Task: estimate the GGA-PBE result for Rh3Cu3Al2 (R-3m).
Answer: formation enthalpy -0.3 eV per atom